Compound	Symmetry	System	Theory	Remark	Result
Ag₃AuSr₄	#25	on the lattice of Sr4AuZn3	r²SCAN	-	Debye temperature from elastic constants 173.5 K
CuF₆Rb	#148	on the lattice of CsCuF6	HSE	-	Voigt–Reuss–Hill shear modulus 2.29 GPa; E_Hill 5.98 GPa; elastic stiffness coefficient c11 8.15 GPa; elastic stiffness coefficient c12 2.63 GPa; elastic stiffness coefficient c13 3.71 GPa; elastic stiffness coefficient c33 10.20 GPa
Al₂Au₃GaTa₃Zn₃	#2	-	PET-OMat-S (machine-learned potential)	-	formation energy from the elements -0.17 eV atom⁻¹
YCuSnS3	P21/m	+3% biaxial strain in the (001) plane	GGA-PBEsol	-	elastic strain energy 8.957 meV atom⁻¹; direction-averaged in-plane stress σ_ip (positive for tension) 2.195 GPa
GaMn₅	#65	-	optB86b-vdW	-	density of states within about 0.2 eV of the Fermi energy 1.027 states/eV per atom; spin polarization P close to the Fermi level 37.04 %; largest atomic spin magnetic moment 2.582 μ_B
LaNaO₆Zr₂	#146	-	sX-LDA	-	calculated E_g 5.33 eV
PS₂SbSe₂	#1	-	GGA-PBEsol	-	incompressibility 17 GPa
Ni₄Ti₃	#139	-	r²SCAN	-	formation energy from the elements -0.33 eV atom⁻¹
GeLiP	#160	-	GGA-PBEsol	doubtful: the gap is so narrow that the bands may be inverted	hole conductivity effective mass (directional harmonic mean) 0.436 m0
BiI₆MgTl	#149	-	MACE-MPA-0 (machine-learned potential)	-	cell volume per atom 46.4 Å^3/atom
HfNb₂S₈Ta	#12	+3% biaxial strain in the (100) plane, other dimensions held	r²SCAN+D3(BJ)	-	avg. NN distance r_NN 2.485 Å; minimum first-shell distance around S 2.436 Å; longest S–neighbour distance in the first coordination sphere 2.585 Å
N₃PSi₂	#4	-	r²SCAN	-	hole conductivity effective mass (directional harmonic mean) 0.789 m0; median optical transition energy E_med 6.758 eV
Rb2PdSSe	C2/m	C2/m order with 50% unlike pairs	r²SCAN	-	cell volume per atom 28.0 Å^3/atom
Hf₂MgN	#12	-	PET-OMat-S (machine-learned potential)	-	Voigt–Reuss–Hill shear modulus 65.55 GPa; E_Hill 163.4 GPa; Poisson's ratio (Voigt–Reuss–Hill average) 0.247; polycrystalline P-wave velocity 4.527 km s⁻¹; S-wave velocity of the polycrystalline material 2.625 km s⁻¹; Debye temperature from elastic constants 335.7 K
Fe₂Ni₉Si	#123	-	GGA-PBEsol	-	lowest q = 0 optical phonon frequency ν_opt (minus sign if imaginary) 115.0 cm^-1
O₅TaV	#2	-	AM05	doubtful: it includes the strain energy of another functional's geometry	formation energy from the elements -2.66 eV atom⁻¹